DFT results

With r2SCAN, we obtain for V2Mo15In2 (P4/mmm) an E_form of 0.02 eV/atom.

With r2SCAN+rVV10, we obtain for B5AsP4 (I-4m2) a total magnetic moment per atom of 0.00 μB per atom.

With r2SCAN, we obtain for TaNb2Bi (P4/nmm) a density of 11.07 g/cm^3, an energy relative to the most stable decomposition products of 25 meV/atom, an atomization energy per atom of 5.80 eV/atom and a DOS at the Fermi level of 0.78 per eV per atom.

With r2SCAN+rVV10, we obtain for Hg2GaBi (I-42d) a mean atomic volume of 25.2 Å3/atom.

With HSE06, we obtain for HfSn2O6 (Pmma) a calculated E_g of 3.20 eV.

Calculations on mercury(II) molybdate (HgMoO4) (C2/c) with r2SCAN yield a density of 7.24 g/cm^3, an energy relative to the most stable decomposition products of -63 meV/atom and an atomization energy per atom of 4.49 eV/atom.

With r2SCAN, we obtain for Ta8SbS (P4mm) a mean atomic volume of 18.4 Å3/atom.

Calculations on fluorite-type cobalt disilicide (Fm-3m) with the RPA on formation and cohesion (on r2SCAN's orbitals) (remark: from ferromagnetic hcp Co) yield a ΔE_f^RPA of -0.32 eV/atom. Measurements on it find a formation enthalpy of -24.6 kcal/mol, or -0.356 eV/atom (298 K).

Calculations on Ni3Cr2Te4 (P42/m) with r2SCAN yield a density of 7.30 g/cm^3, an energy relative to the most stable decomposition products of 127 meV/atom, an atomization energy per atom of 3.51 eV/atom and a DOS at the Fermi level of 0.49 per eV per atom.

With r2SCAN, we obtain for La4Ga2O9 cuspidine a total magnetic moment per atom of 0.00 μB per atom.

Calculations on MgSi2O5 (Pnna) with r2SCAN yield a density of 2.32 g/cm^3 and an atomization energy per atom of 6.16 eV/atom.

With r2SCAN, we obtain for Ni13OsZn6Ga4 (P1) a bulk modulus of 187 GPa.